Calculated properties

| Compound | Space group | Functional | Result |
|---|---|---|---|
| tetragonal AgMg₈Hg₇Te₁₆ | P4̄ | r2SCAN | density 5.66 g/cm³; energy above competing phases 35 meV/atom; cohesive energy 2.34 eV/atom; states at Fermi level 0.32 per eV per atom |
| chalcopyrite MgSnP₂ | - | r2SCAN+rVV10 | density 3.43 g/cm³; cohesive energy 3.50 eV/atom |
| Ca3Ge2Si(BO3)6 | P-1 | r2SCAN | density 3.65 g/cm³; cohesive energy 6.26 eV/atom |
| triclinic Cs₂La₄Th₂Ge₅Se₇ | P1 | PBEsol | density 5.88 g/cm³; energy above competing phases 135 meV/atom; states at Fermi level 0.10 per eV per atom |